Simulation summary

We ran r2SCAN+rVV10//rev-vdW-DF2 on the surface reaction SiBrCl(a) → SiBr(a) + Cl(a) on the Si termination of HfSi(210) (unit cell axes b < c < a) (remark: not checked against measurements) and found that its energy of reaction with all species adsorbed separately is -0.29 eV.
When cyclo[C(CC)CHCHC(CH<sub>2</sub>)CHCH]_ads → cyclo[C(CC)CHCHC(CH)CHCH]_ads + H_ads at the ruthenium (0001) surface is calculated with optB88-vdW//rev-vdW-DF2 (remark: not checked against measurements), the energy of reaction with all species adsorbed separately is 0.10 eV.